PBE run on ordered Hf0.5Ti0.5B (space group Pmn21), (100) facet, film 6.2 angstroms in thickness finished: density of states within about 0.2 eV of the Fermi level = 0.603 states/eV per atom
PBEsol run on Ba2LaTaO6 (space group C2/m), (010) surface, 9.1 Å film finished: surface energy = 1.18 J/m2
HSE06@PBE run on Mo3S4SeTe (space group Cm), neutral selenium antisite on the sulfur site (Se_S) (site 2 of 4), periodic cell with 27 atoms finished: calculated widest gap near the Fermi level = 1.244 eV, calculated gap between filled and empty levels = 1.244 eV
PBE run on BaFe2Se3 (space group Pnma), (001) facet, film 4.5 angstroms in thickness (remark: not the ground state) finished: magnetic moment = 1.32 μB/atom